First-principles data

BeZnSi2P4 [I-4], (101) surface, ending in half a plane of Zn over P, from the bulk band edges by DFT-HSE06 → ionization potential 5.78 eV
LiLa4CuO8 [Cmmm], (110) surface, ending in half a plane of Li over La, from the bulk band edges by DFT-HSE06 → ionization potential 4.34 eV
CaZn2N2 (calcium zinc nitride) [P-3m1], (10-11) surface plane, Zn-terminated, with N beneath, from the bulk band edges by DFT-r2SCAN → ionization potential 3.44 eV
barium magnesium tantalate [P-3m1], (01-12) surface plane, terminated by half a plane of O, with BaTaO beneath, from the bulk band edges by DFT-r2SCAN → ionization potential 5.76 eV
lithium sodium carbonate [P1], (010) surface plane, Li-terminated, with Li and O beneath, from the bulk band edges by DFT-HSE06 → ionization potential 6.29 eV
post-perovskite PtCaO3, (001) surface plane, CaO-terminated, with O beneath, from the bulk band edges by DFT-r2SCAN → ionization potential 4.01 eV
KPO2F2 [Pnma], (100) surface, ending in half a plane of F over K, from the bulk band edges by DFT-HSE06 → ionization potential 8.29 eV
HgBeSe2 (mercury beryllium selenide) [I-42d], (101) surface plane, terminated by half a plane of Hg, with Se beneath, from the bulk band edges by DFT-HSE06 → ionization potential 6.15 eV